Relaxed structures from a DFT study of an adlayer of NH2 on Si/Ti-terminated Ti5Si3(0001)

They can include metastable forms and reference structures, such as a clean host or a free molecule. Learned potentials proposed many of the starting structures, and made any amorphous part.

A slab (H24N12Si36Ti54, net moment 1.1 μB), relaxed in rev-vdW-DF2 with the first 48 atoms held:
126
Lattice="12.894 0 0 -6.447 11.1665 0 0 0 25" pbc="T T F"
Si 6.447 0.807 6
Si 2.525 1.458 6
Si 10.369 1.458 6
Ti 0 1.858 6
Ti 4.838 2.793 6
Ti 8.056 2.793 6
Si 0 4.529 6
Si 3.922 5.18 6
Si 8.972 5.18 6
Ti 6.447 5.58 6
Ti -1.609 6.515 6
Ti 1.609 6.515 6
Si 6.447 8.251 6
Si -2.525 8.902 6
Si 2.525 8.902 6
Ti 0 9.303 6
Ti -4.838 10.237 6
Ti 4.838 10.237 6
Ti 4.298 0 7.276
Ti 8.596 0 7.276
Ti -2.149 3.722 7.276
Ti 2.149 3.722 7.276
Ti -4.298 7.444 7.276
Ti 4.298 7.444 7.276
Ti 1.609 0.929 8.552
Ti 11.285 0.929 8.552
Ti 6.447 1.864 8.552
Si 3.922 2.264 8.552
Si 8.972 2.264 8.552
Si 0 2.915 8.552
Ti 4.838 4.651 8.552
Ti 8.056 4.651 8.552
Ti 0 5.586 8.552
Si -2.525 5.987 8.552
Si 2.525 5.987 8.552
Si 6.447 6.637 8.552
Ti -1.609 8.373 8.552
Ti 1.609 8.373 8.552
Ti 6.447 9.308 8.552
Si -3.922 9.709 8.552
Si 3.922 9.709 8.552
Si 0 10.36 8.552
Ti 4.298 0 9.829
Ti 8.596 0 9.829
Ti -2.149 3.722 9.829
Ti 2.149 3.722 9.829
Ti -4.298 7.444 9.829
Ti 4.298 7.444 9.829
Ti 8.011 2.805 10.978
Ti -1.585 6.534 11.048
Ti 1.559 6.546 11.025
Ti -0.014 9.259 11.031
Ti -4.879 10.26 11.048
Ti 4.87 10.277 11.043
Si 2.526 1.476 11.106
Si -0.003 4.525 11.105
Si 8.978 5.171 11.114
Ti 6.441 5.544 11.056
Si 6.432 8.254 11.088
Si -2.558 8.895 11.145
Si 2.528 8.901 11.082
Si 6.456 0.748 11.202
Si 10.324 1.489 11.181
Ti -0.011 1.825 11.158
Ti 4.889 2.817 11.194
Si 3.89 5.221 11.154
Ti 4.215 0.006 12.429
Ti 8.523 7.384 12.439
Ti -2.092 3.761 12.499
Ti 2.156 3.761 12.466
Ti 4.298 7.527 12.477
Ti 2.239 11.058 12.483
Si 9.002 2.224 13.311
Si -0.018 10.533 13.381
Si 2.453 6.073 13.487
Ti 1.546 0.846 13.628
Ti 8.048 4.617 13.603
Ti -1.543 8.382 13.574
Ti 6.433 9.288 13.591
Si -3.787 9.557 13.611
Ti 11.138 0.936 13.722
Ti 6.444 1.976 13.661
Si 3.844 2.205 13.67
Si 0.034 2.939 13.692
Ti 4.646 4.787 13.719
Ti -0.022 5.543 13.715
Ti 1.548 8.424 13.659
Si -2.621 5.984 13.754
Si 6.417 6.682 13.79
Si 3.867 9.63 13.912
N -0.047 8.095 15.036
N -5.907 10.748 15.002
N 7.048 3.466 15.058
N 4.854 1.806 15.181
N 0.952 2.257 15.166
N 9.361 5.345 15.25
N -2.949 9.127 15.209
N 6.436 7.803 15.283
N 2.828 9.044 15.359
H 4.635 0.877 15.543
H 1.581 2.984 15.511
H 12.705 0.035 15.579
H -0.088 7.223 15.595
N 11.002 1.119 15.718
H 7.744 3.039 15.685
H 6.309 3.866 15.65
N 4.483 4.874 15.713
N -0.005 5.251 15.687
H -0.066 8.881 15.698
H -5.215 10.363 15.661
H 9.812 4.604 15.798
H -3.286 8.351 15.79
H -2.539 9.856 15.803
H 0.348 1.912 15.923
H 4.847 2.511 15.929
H 8.887 5.995 15.886
H 7.267 7.824 15.884
H 5.593 7.852 15.864
H 3.132 8.235 15.912
H 2.4 9.747 15.971
H 10.852 2.047 16.123
H 3.575 4.7 16.153
H -0.724 4.755 16.217
H 0.85 5.265 16.248
H 10.524 0.444 16.32
H 4.996 5.517 16.322

A slab (H24N12Si36Ti54, net moment 1.3 μB), relaxed in rev-vdW-DF2 with the first 48 atoms held:
126
Lattice="12.894 0 0 -6.447 11.1665 0 0 0 25" pbc="T T F"
Si 6.447 0.807 6
Si 2.525 1.458 6
Si 10.369 1.458 6
Ti 0 1.858 6
Ti 4.838 2.793 6
Ti 8.056 2.793 6
Si 0 4.529 6
Si 3.922 5.18 6
Si 8.972 5.18 6
Ti 6.447 5.58 6
Ti -1.609 6.515 6
Ti 1.609 6.515 6
Si 6.447 8.251 6
Si -2.525 8.902 6
Si 2.525 8.902 6
Ti 0 9.303 6
Ti -4.838 10.237 6
Ti 4.838 10.237 6
Ti 4.298 0 7.276
Ti 8.596 0 7.276
Ti -2.149 3.722 7.276
Ti 2.149 3.722 7.276
Ti -4.298 7.444 7.276
Ti 4.298 7.444 7.276
Ti 1.609 0.929 8.552
Ti 11.285 0.929 8.552
Ti 6.447 1.864 8.552
Si 3.922 2.264 8.552
Si 8.972 2.264 8.552
Si 0 2.915 8.552
Ti 4.838 4.651 8.552
Ti 8.056 4.651 8.552
Ti 0 5.586 8.552
Si -2.525 5.987 8.552
Si 2.525 5.987 8.552
Si 6.447 6.637 8.552
Ti -1.609 8.373 8.552
Ti 1.609 8.373 8.552
Ti 6.447 9.308 8.552
Si -3.922 9.709 8.552
Si 3.922 9.709 8.552
Si 0 10.36 8.552
Ti 4.298 0 9.829
Ti 8.596 0 9.829
Ti -2.149 3.722 9.829
Ti 2.149 3.722 9.829
Ti -4.298 7.444 9.829
Ti 4.298 7.444 9.829
Ti 4.862 2.807 11.032
Ti 6.461 5.536 11.037
Ti -1.557 6.539 11.018
Ti -4.873 10.261 11.026
Ti 4.906 10.263 11.02
Si 6.445 0.803 11.121
Si 2.544 1.452 11.107
Si 10.36 1.462 11.093
Ti 0.015 1.812 11.069
Si 0.017 4.519 11.093
Si 3.911 5.173 11.059
Si 6.46 8.234 11.12
Si -2.508 8.921 11.089
Ti 0.042 9.273 11.135
Ti 8.02 2.849 11.2
Si 9.028 5.224 11.201
Ti 1.6 6.562 11.165
Si 2.592 8.963 11.192
Ti 10.797 3.626 12.448
Ti 4.293 7.39 12.42
Ti 8.598 0.126 12.493
Ti 2.155 3.692 12.47
Ti -4.269 7.54 12.465
Ti -2.148 11.159 12.499
Ti 4.95 4.609 13.402
Si -2.62 5.895 13.392
Si 3.897 9.676 13.426
Ti 1.619 0.831 13.526
Ti -1.583 8.272 13.52
Ti 6.529 9.474 13.472
Ti -0.053 5.525 13.561
Si 6.445 6.911 13.612
Ti 6.359 1.763 13.66
Si 8.986 2.342 13.725
Ti 7.95 4.726 13.657
Si 2.647 5.898 13.683
Ti 1.614 8.299 13.654
Si 0.048 10.376 13.665
Si 3.81 2.222 13.798
Si 0.029 2.929 13.768
Si -3.755 9.649 13.819
Ti 11.268 0.853 14.015
N -0.302 7.187 14.886
N -6.39 11.113 14.946
N 6.248 4.529 15.025
N 8.804 3.463 15.2
N 0.033 4.089 15.247
N 2.493 6.944 15.223
N 6.417 7.932 15.192
N 0.965 9.745 15.177
N 2.791 1.614 15.296
N -2.731 9.043 15.282
H 0.629 0.573 15.538
H -1.033 6.868 15.535
H 0.414 7.581 15.511
H 1.702 10.394 15.472
H 6.275 3.673 15.602
H 9.719 3.703 15.587
H 3.413 7.229 15.565
H 6.329 10.309 15.572
N 6.395 1.635 15.667
H 6.218 5.338 15.656
H 0.904 4.11 15.789
H 5.558 7.936 15.756
H 7.239 7.872 15.803
H -2.249 9.751 15.847
H 3.249 0.918 15.895
N 10.724 1.109 15.896
H 2.406 2.36 15.886
H 8.151 3.167 15.936
H -0.763 3.987 15.886
H -3.125 8.318 15.893
H 1.948 6.571 16.01
H 0.402 9.477 15.993
H 7.119 1.113 16.169
H 5.543 1.579 16.232
H 9.871 1.53 16.263
H 11.252 0.712 16.677

A slab (H28N14Si36Ti54, net moment 1 μB), relaxed in rev-vdW-DF2 with the first 48 atoms held:
132
Lattice="12.894 0 0 -6.447 11.1665 0 0 0 25" pbc="T T F"
Si 6.447 0.807 6
Si 2.525 1.458 6
Si 10.369 1.458 6
Ti 0 1.858 6
Ti 4.838 2.793 6
Ti 8.056 2.793 6
Si 0 4.529 6
Si 3.922 5.18 6
Si 8.972 5.18 6
Ti 6.447 5.58 6
Ti -1.609 6.515 6
Ti 1.609 6.515 6
Si 6.447 8.251 6
Si -2.525 8.902 6
Si 2.525 8.902 6
Ti 0 9.303 6
Ti -4.838 10.237 6
Ti 4.838 10.237 6
Ti 4.298 0 7.276
Ti 8.596 0 7.276
Ti -2.149 3.722 7.276
Ti 2.149 3.722 7.276
Ti -4.298 7.444 7.276
Ti 4.298 7.444 7.276
Ti 1.609 0.929 8.552
Ti 11.285 0.929 8.552
Ti 6.447 1.864 8.552
Si 3.922 2.264 8.552
Si 8.972 2.264 8.552
Si 0 2.915 8.552
Ti 4.838 4.651 8.552
Ti 8.056 4.651 8.552
Ti 0 5.586 8.552
Si -2.525 5.987 8.552
Si 2.525 5.987 8.552
Si 6.447 6.637 8.552
Ti -1.609 8.373 8.552
Ti 1.609 8.373 8.552
Ti 6.447 9.308 8.552
Si -3.922 9.709 8.552
Si 3.922 9.709 8.552
Si 0 10.36 8.552
Ti 4.298 0 9.829
Ti 8.596 0 9.829
Ti -2.149 3.722 9.829
Ti 2.149 3.722 9.829
Ti -4.298 7.444 9.829
Ti 4.298 7.444 9.829
Ti -0.016 1.79 11.012
Ti 8.008 2.799 11.043
Ti 1.573 6.529 11.008
Ti 0.002 9.264 10.988
Si 2.51 1.451 11.053
Si 10.351 1.457 11.115
Ti 4.845 2.792 11.079
Si 0.017 4.503 11.078
Si 3.888 5.19 11.135
Ti -1.56 6.52 11.07
Si 6.44 8.225 11.129
Si -2.521 8.908 11.123
Si 2.531 8.902 11.077
Ti -4.869 10.242 11.124
Ti 4.867 10.248 11.14
Si 6.441 0.755 11.239
Si 8.987 5.175 11.171
Ti 6.448 5.52 11.152
Ti -2.072 3.705 12.416
Ti 2.157 3.667 12.435
Ti -4.284 7.499 12.419
Ti 4.259 7.461 12.447
Ti 4.211 0.023 12.461
Ti 2.197 11.095 12.471
Si 2.483 5.995 13.449
Si -0.027 10.342 13.361
Ti 1.568 0.993 13.484
Ti 11.35 1.006 13.527
Ti 0.005 5.622 13.539
Si 9.106 2.218 13.58
Si -2.692 5.917 13.58
Si 6.441 6.777 13.575
Si 0.024 3.096 13.743
Ti 4.664 4.702 13.689
Ti 1.603 8.386 13.693
Ti 6.477 9.424 13.66
Si 3.886 9.65 13.715
Si -3.877 9.685 13.661
Si 3.875 2.245 13.795
Ti 7.999 4.674 13.771
Ti 6.444 1.757 13.943
Ti -1.59 8.421 13.882
N -0.062 0.335 14.858
N -0.403 7.047 14.97
N 2.822 1.635 15.229
N 9.908 1.617 15.155
N 7.056 3.382 15.166
N 9.708 5.21 15.219
N 7.039 6.143 15.181
N 4.881 9.21 15.228
N -4.849 9.345 15.227
N 0.197 4.161 15.266
H 0.353 1.029 15.497
H 0.349 7.518 15.526
H 4.706 8.24 15.499
H 6.224 10.694 15.474
H 9.399 0.87 15.639
H 10.282 4.431 15.552
H -4.396 8.528 15.645
N 6.129 0.915 15.7
H 6.327 3.811 15.749
H 1.121 4.3 15.687
N 4.417 4.748 15.691
H -1.051 6.64 15.659
H 7.621 6.823 15.676
N 1.821 8.648 15.671
H 3.337 0.956 15.802
H 10.269 2.293 15.838
H 2.477 2.389 15.835
H 7.754 2.992 15.812
H 6.335 5.745 15.819
N -1.904 9.034 15.762
H -4.862 10.081 15.944
H -0.665 11.131 15.871
H -0.526 4.243 15.989
H 9.425 5.8 16.012
H 3.887 5.523 16.101
H 1.557 9.546 16.088
H -2.469 9.818 16.091
H 4.746 9.809 16.054
H 4.274 3.934 16.295
H 2.529 8.212 16.263
H -1.307 8.724 16.535
H 6.197 1.419 16.589

A slab (H28N14Si36Ti54, net moment 1.2 μB), relaxed in rev-vdW-DF2 with the first 48 atoms held:
132
Lattice="12.894 0 0 -6.447 11.1665 0 0 0 25" pbc="T T F"
Si 6.447 0.807 6
Si 2.525 1.458 6
Si 10.369 1.458 6
Ti 0 1.858 6
Ti 4.838 2.793 6
Ti 8.056 2.793 6
Si 0 4.529 6
Si 3.922 5.18 6
Si 8.972 5.18 6
Ti 6.447 5.58 6
Ti -1.609 6.515 6
Ti 1.609 6.515 6
Si 6.447 8.251 6
Si -2.525 8.902 6
Si 2.525 8.902 6
Ti 0 9.303 6
Ti -4.838 10.237 6
Ti 4.838 10.237 6
Ti 4.298 0 7.276
Ti 8.596 0 7.276
Ti -2.149 3.722 7.276
Ti 2.149 3.722 7.276
Ti -4.298 7.444 7.276
Ti 4.298 7.444 7.276
Ti 1.609 0.929 8.552
Ti 11.285 0.929 8.552
Ti 6.447 1.864 8.552
Si 3.922 2.264 8.552
Si 8.972 2.264 8.552
Si 0 2.915 8.552
Ti 4.838 4.651 8.552
Ti 8.056 4.651 8.552
Ti 0 5.586 8.552
Si -2.525 5.987 8.552
Si 2.525 5.987 8.552
Si 6.447 6.637 8.552
Ti -1.609 8.373 8.552
Ti 1.609 8.373 8.552
Ti 6.447 9.308 8.552
Si -3.922 9.709 8.552
Si 3.922 9.709 8.552
Si 0 10.36 8.552
Ti 4.298 0 9.829
Ti 8.596 0 9.829
Ti -2.149 3.722 9.829
Ti 2.149 3.722 9.829
Ti -4.298 7.444 9.829
Ti 4.298 7.444 9.829
Ti 0.007 1.829 11.037
Ti 8.027 2.795 11.041
Ti 6.435 5.516 11.033
Ti -1.587 6.536 11.034
Si 6.423 0.799 11.089
Si 2.535 1.442 11.108
Si 10.388 1.475 11.078
Ti 4.857 2.83 11.13
Si -0.012 4.546 11.073
Si 8.983 5.156 11.104
Ti 1.561 6.574 11.068
Si -2.518 8.913 11.089
Ti 0.022 9.267 11.138
Ti -4.869 10.218 11.135
Ti 4.914 10.251 11.059
Si 3.879 5.184 11.177
Si 6.468 8.176 11.161
Si 2.547 8.944 11.161
Ti 8.579 0.157 12.42
Ti 2.005 3.659 12.443
Ti -4.172 7.373 12.437
Ti 4.282 7.453 12.397
Ti -2.102 3.73 12.457
Ti -2.159 11.138 12.528
Si 6.451 6.813 13.358
Si 2.66 5.859 13.54
Si 3.741 9.711 13.482
Ti 1.614 1.009 13.621
Ti 11.265 0.977 13.57
Ti 6.537 1.813 13.6
Si 3.857 2.247 13.584
Ti 8.047 4.722 13.635
Ti 0.014 5.587 13.602
Ti -1.702 8.341 13.617
Ti 6.42 9.412 13.581
Si 0.025 10.417 13.627
Ti 1.61 8.363 13.729
Si -3.92 9.646 13.655
Si 9.058 2.32 13.79
Ti 4.883 4.652 13.751
Si -2.543 5.901 13.82
Si -0.045 3.004 13.872
N 0.615 7.014 15.044
N 5.827 10.923 14.95
N 6.535 4.567 15.108
N 3.391 8.957 15.142
N -4.964 9.195 15.128
N 4.145 3.109 15.157
N 3.508 5.749 15.18
N 0.745 9.781 15.182
N 10.018 1.723 15.286
N -0.04 4.145 15.35
N 9.382 5.34 15.321
H 0.141 0.148 15.531
H -4.687 8.274 15.472
H 4.147 8.341 15.459
N 1.878 1.048 15.631
N 6.58 1.618 15.618
H 3.829 6.623 15.595
H -0.139 7.438 15.606
N -1.887 8.478 15.627
H 1.283 10.534 15.622
H 5.153 10.498 15.601
H 3.25 3.173 15.653
H 6.558 3.736 15.713
H 6.527 5.395 15.716
H 1.29 6.61 15.705
H 4.875 2.722 15.77
H 9.597 0.993 15.873
H 10.545 2.371 15.882
H 0.792 4.182 15.95
H -0.874 4.281 15.93
H 9.688 4.536 15.878
H 3.186 5.12 15.923
H 8.953 6.033 15.944
H 0.091 9.359 15.852
H 3.048 9.514 15.937
H -4.964 9.889 15.885
H 2.764 0.745 16.045
H 5.998 0.92 16.091
H -2.141 9.368 16.064
H 7.42 1.745 16.188
H -2.276 7.735 16.215
H 1.467 1.743 16.262

A slab (H28N14Si36Ti54, net moment 1.1 μB), relaxed in rev-vdW-DF2 with the first 48 atoms held:
132
Lattice="12.894 0 0 -6.447 11.1665 0 0 0 25" pbc="T T F"
Si 6.447 0.807 6
Si 2.525 1.458 6
Si 10.369 1.458 6
Ti 0 1.858 6
Ti 4.838 2.793 6
Ti 8.056 2.793 6
Si 0 4.529 6
Si 3.922 5.18 6
Si 8.972 5.18 6
Ti 6.447 5.58 6
Ti -1.609 6.515 6
Ti 1.609 6.515 6
Si 6.447 8.251 6
Si -2.525 8.902 6
Si 2.525 8.902 6
Ti 0 9.303 6
Ti -4.838 10.237 6
Ti 4.838 10.237 6
Ti 4.298 0 7.276
Ti 8.596 0 7.276
Ti -2.149 3.722 7.276
Ti 2.149 3.722 7.276
Ti -4.298 7.444 7.276
Ti 4.298 7.444 7.276
Ti 1.609 0.929 8.552
Ti 11.285 0.929 8.552
Ti 6.447 1.864 8.552
Si 3.922 2.264 8.552
Si 8.972 2.264 8.552
Si 0 2.915 8.552
Ti 4.838 4.651 8.552
Ti 8.056 4.651 8.552
Ti 0 5.586 8.552
Si -2.525 5.987 8.552
Si 2.525 5.987 8.552
Si 6.447 6.637 8.552
Ti -1.609 8.373 8.552
Ti 1.609 8.373 8.552
Ti 6.447 9.308 8.552
Si -3.922 9.709 8.552
Si 3.922 9.709 8.552
Si 0 10.36 8.552
Ti 4.298 0 9.829
Ti 8.596 0 9.829
Ti -2.149 3.722 9.829
Ti 2.149 3.722 9.829
Ti -4.298 7.444 9.829
Ti 4.298 7.444 9.829
Ti -0.005 1.81 11.027
Ti 8.001 2.811 11.027
Ti 6.431 5.524 11.041
Ti -1.579 6.531 11.026
Ti 1.574 6.517 10.993
Ti -0.007 9.267 11.038
Si 2.517 1.454 11.077
Si 10.361 1.459 11.099
Ti 4.873 2.801 11.073
Si -0.016 4.499 11.136
Si 8.964 5.179 11.08
Si 6.446 8.223 11.1
Si 2.535 8.909 11.139
Ti -4.907 10.26 11.126
Ti 4.887 10.252 11.124
Si 6.447 0.757 11.224
Si 3.892 5.192 11.194
Si -2.552 8.907 11.152
Ti 2.168 3.671 12.432
Ti 10.661 3.701 12.433
Ti 8.583 7.426 12.438
Ti 4.326 7.463 12.444
Ti 4.239 0.007 12.462
Ti 8.628 0.011 12.477
Ti -0.028 5.771 13.449
Si 2.528 5.983 13.374
Si -0.017 10.34 13.414
Ti 7.982 4.502 13.47
Ti 11.382 1.031 13.596
Ti 1.567 1.083 13.601
Si -0.028 3.236 13.57
Si 6.486 6.651 13.634
Si -3.934 9.675 13.594
Si 3.848 9.668 13.594
Si 3.891 2.236 13.736
Si -2.722 5.87 13.721
Si 9.105 2.193 13.791
Ti 1.593 8.335 13.779
Ti 6.401 9.131 13.805
Ti 6.524 1.801 13.865
Ti 4.789 4.659 13.882
Ti -1.661 8.372 13.893
N 6.46 3.839 14.918
N -0.15 7.295 14.891
N 0.04 1.019 15.092
N 2.982 1.656 15.241
N 0.028 4.239 15.164
N -4.89 9.706 15.201
N 4.83 9.844 15.173
N 10.011 1.621 15.32
N 9.216 5.322 15.251
N 6.297 7.388 15.297
H 0.332 8.047 15.445
H 6.045 3.133 15.55
H 7.045 4.409 15.555
H -0.326 6.575 15.611
H -0.003 0.213 15.726
H 0.062 1.847 15.698
H 0.905 4.253 15.698
N 4.122 4.942 15.734
N 2.014 8.754 15.721
H -4.89 10.572 15.75
H 4.755 10.735 15.677
H 9.468 0.929 15.848
H 3.521 0.951 15.756
N 6.472 1.158 15.75
H -0.779 4.231 15.799
H 8.901 6.102 15.84
H 5.417 7.118 15.752
N -2.04 8.913 15.779
H -4.474 8.973 15.79
H 4.469 9.116 15.802
H 2.747 2.423 15.883
H 9.654 4.615 15.854
H 6.237 0.19 15.987
H 10.4 2.31 15.974
H 3.232 5.364 16.005
H 7.061 7.352 15.982
H -2.57 9.725 16.098
H 2.231 9.685 16.076
H 2.082 8.086 16.494
H 6.825 1.615 16.599
H 4.633 4.676 16.582
H -1.486 8.573 16.57

A slab (H28N14Si36Ti54, net moment 1.1 μB), relaxed in rev-vdW-DF2 with the first 48 atoms held:
132
Lattice="12.894 0 0 -6.447 11.1665 0 0 0 25" pbc="T T F"
Si 6.447 0.807 6
Si 2.525 1.458 6
Si 10.369 1.458 6
Ti 0 1.858 6
Ti 4.838 2.793 6
Ti 8.056 2.793 6
Si 0 4.529 6
Si 3.922 5.18 6
Si 8.972 5.18 6
Ti 6.447 5.58 6
Ti -1.609 6.515 6
Ti 1.609 6.515 6
Si 6.447 8.251 6
Si -2.525 8.902 6
Si 2.525 8.902 6
Ti 0 9.303 6
Ti -4.838 10.237 6
Ti 4.838 10.237 6
Ti 4.298 0 7.276
Ti 8.596 0 7.276
Ti -2.149 3.722 7.276
Ti 2.149 3.722 7.276
Ti -4.298 7.444 7.276
Ti 4.298 7.444 7.276
Ti 1.609 0.929 8.552
Ti 11.285 0.929 8.552
Ti 6.447 1.864 8.552
Si 3.922 2.264 8.552
Si 8.972 2.264 8.552
Si 0 2.915 8.552
Ti 4.838 4.651 8.552
Ti 8.056 4.651 8.552
Ti 0 5.586 8.552
Si -2.525 5.987 8.552
Si 2.525 5.987 8.552
Si 6.447 6.637 8.552
Ti -1.609 8.373 8.552
Ti 1.609 8.373 8.552
Ti 6.447 9.308 8.552
Si -3.922 9.709 8.552
Si 3.922 9.709 8.552
Si 0 10.36 8.552
Ti 4.298 0 9.829
Ti 8.596 0 9.829
Ti -2.149 3.722 9.829
Ti 2.149 3.722 9.829
Ti -4.298 7.444 9.829
Ti 4.298 7.444 9.829
Ti -0.001 1.833 11.029
Ti 8.009 2.786 11.042
Ti 6.449 5.512 11.04
Ti -1.57 6.535 11.033
Ti 0.005 9.232 11.004
Ti 4.888 10.268 11.047
Si 6.439 0.74 11.143
Si 2.53 1.47 11.127
Si 10.378 1.48 11.097
Ti 4.885 2.785 11.14
Si -0.006 4.531 11.089
Si 3.921 5.153 11.072
Si 8.971 5.156 11.075
Ti 1.594 6.537 11.07
Si -2.534 8.911 11.148
Si 2.548 8.919 11.135
Si 6.426 8.2 11.216
Ti -4.902 10.241 11.171
Ti 8.621 0.088 12.426
Ti 4.165 7.315 12.442
Ti -4.206 7.359 12.44
Ti 4.271 0.014 12.523
Ti -2.153 3.764 12.453
Ti 2.116 3.806 12.455
Si 0.026 10.322 13.421
Ti -0.08 5.667 13.489
Si 6.454 6.795 13.504
Ti 1.569 8.312 13.537
Si 3.754 9.6 13.543
Ti 11.317 0.932 13.578
Ti 1.609 1.066 13.638
Si 3.858 2.273 13.618
Ti 4.957 4.573 13.593
Ti 8.067 4.654 13.577
Si -3.878 9.633 13.614
Ti 6.525 1.679 13.685
Si 9.082 2.253 13.784
Si -0.026 3.074 13.804
Si -2.601 5.907 13.848
Ti -1.574 8.324 13.8
Ti 6.411 9.316 13.75
Si 2.686 5.862 13.965
N 0.279 7.359 14.86
N 6.553 4.371 14.986
N 4.091 3.298 15.145
N 5.975 7.553 15.14
N 2.854 9.249 15.136
N 5.747 10.865 15.062
N -4.814 9.386 15.171
N 10.054 1.72 15.283
N -0.016 4.27 15.258
N 9.322 5.339 15.327
H 5.013 7.335 15.421
H 0.434 6.574 15.514
H -0.159 8.086 15.467
H 0.04 0.114 15.644
N 1.816 1.163 15.641
H 3.163 3.438 15.552
H 6.546 3.528 15.578
H 6.496 5.174 15.627
H -4.42 8.557 15.628
H 2.36 10.019 15.599
N 6.509 1.465 15.684
H 5.005 10.555 15.702
H 4.731 2.886 15.838
H 0.855 4.403 15.796
N 2.591 5.819 15.818
H 3.267 8.618 15.833
N -1.932 8.697 15.755
H -4.835 10.179 15.825
H 9.653 1.004 15.899
H 10.565 2.404 15.851
H -0.828 4.305 15.883
H 9.643 4.554 15.902
H 8.907 6.054 15.934
H 6.594 7.579 15.961
H 5.926 0.717 16.073
H 2.724 0.981 16.08
H -2.365 9.554 16.099
H 1.331 1.85 16.225
H 7.326 1.557 16.294
H 3.431 5.426 16.251
H 2.388 6.712 16.276
H -1.877 8.031 16.532

A slab (H32N16Si36Ti54, net moment 1 μB), relaxed in rev-vdW-DF2 with the first 48 atoms held:
138
Lattice="12.894 0 0 -6.447 11.1665 0 0 0 25" pbc="T T F"
Si 6.447 0.807 6
Si 2.525 1.458 6
Si 10.369 1.458 6
Ti 0 1.858 6
Ti 4.838 2.793 6
Ti 8.056 2.793 6
Si 0 4.529 6
Si 3.922 5.18 6
Si 8.972 5.18 6
Ti 6.447 5.58 6
Ti -1.609 6.515 6
Ti 1.609 6.515 6
Si 6.447 8.251 6
Si -2.525 8.902 6
Si 2.525 8.902 6
Ti 0 9.303 6
Ti -4.838 10.237 6
Ti 4.838 10.237 6
Ti 4.298 0 7.276
Ti 8.596 0 7.276
Ti -2.149 3.722 7.276
Ti 2.149 3.722 7.276
Ti -4.298 7.444 7.276
Ti 4.298 7.444 7.276
Ti 1.609 0.929 8.552
Ti 11.285 0.929 8.552
Ti 6.447 1.864 8.552
Si 3.922 2.264 8.552
Si 8.972 2.264 8.552
Si 0 2.915 8.552
Ti 4.838 4.651 8.552
Ti 8.056 4.651 8.552
Ti 0 5.586 8.552
Si -2.525 5.987 8.552
Si 2.525 5.987 8.552
Si 6.447 6.637 8.552
Ti -1.609 8.373 8.552
Ti 1.609 8.373 8.552
Ti 6.447 9.308 8.552
Si -3.922 9.709 8.552
Si 3.922 9.709 8.552
Si 0 10.36 8.552
Ti 4.298 0 9.829
Ti 8.596 0 9.829
Ti -2.149 3.722 9.829
Ti 2.149 3.722 9.829
Ti -4.298 7.444 9.829
Ti 4.298 7.444 9.829
Ti 4.916 2.798 11.039
Ti 1.581 6.525 11.034
Ti -0.004 9.23 11.043
Ti 4.857 10.259 11.022
Si 10.382 1.473 11.102
Ti 0.027 1.84 11.096
Ti 8.025 2.785 11.114
Si -0.014 4.53 11.083
Si 3.935 5.169 11.068
Si 8.98 5.185 11.072
Ti 6.443 5.54 11.126
Ti -1.594 6.534 11.102
Si -2.547 8.892 11.068
Si 2.53 8.876 11.064
Ti -4.867 10.272 11.146
Si 6.463 0.757 11.166
Si 2.554 1.494 11.165
Si 6.422 8.244 11.168
Ti 2.153 3.887 12.412
Ti -2.195 11.081 12.374
Ti 2.285 11.079 12.408
Ti -2.171 3.76 12.484
Ti 4.194 7.381 12.465
Ti 8.565 7.479 12.454
Si 3.796 2.201 13.462
Si -0.021 3.054 13.55
Ti 8.191 4.693 13.542
Ti -1.477 8.333 13.543
Si 0.055 10.541 13.477
Ti 11.306 0.849 13.585
Ti 1.539 1.059 13.65
Si 9.07 2.168 13.566
Ti 0.049 5.588 13.568
Si -2.563 6.022 13.618
Si 6.408 6.663 13.583
Ti 1.655 8.389 13.582
Ti 6.467 1.893 13.679
Ti 4.785 4.624 13.778
Ti 6.447 9.265 13.824
Si -3.714 9.623 13.808
Si 3.898 9.622 13.789
Si 2.567 5.969 13.889
N -6.157 11.063 14.795
N 0.098 8.165 14.961
N 6.105 0.104 15.12
N 3.188 1.56 15.061
N 8.131 1.962 15.115
N 0.626 2.467 15.146
N 5.696 3.244 15.12
N -2.389 7.092 15.104
N 5.772 5.979 15.156
N 2.925 9.108 15.281
N 3.248 5.078 15.39
H -5.343 10.89 15.427
H 12.467 0.284 15.453
H 3.412 0.644 15.465
H -3.298 7.367 15.479
H -1.294 11.158 15.471
H 8.469 1.115 15.581
N 10.931 1.107 15.64
H 1.06 3.279 15.591
N 8.402 4.81 15.559
N -0.056 5.354 15.587
H 5.166 6.671 15.604
H 0.059 7.336 15.571
H 0.037 8.995 15.566
H 5.015 2.754 15.71
H 6.408 3.64 15.745
H 2.641 4.322 15.712
N -3.716 9.836 15.658
H -0.066 2.058 15.791
H 2.819 2.171 15.794
H 8.088 2.74 15.783
H 6.359 5.506 15.849
H -1.763 6.734 15.837
N 6.394 8.712 15.759
H 6.761 0.162 15.908
H 9.276 4.426 15.936
H 3.337 8.399 15.896
H 2.517 9.856 15.853
H 10.536 1.983 15.987
H -0.743 4.724 16.008
H 8.288 5.71 16.036
H -4.43 9.235 16.097
H -2.805 9.6 16.066
H 10.548 0.355 16.224
H 0.74 5.413 16.23
H 3.655 5.538 16.214
H 6.437 7.797 16.202
H 6.232 9.41 16.491
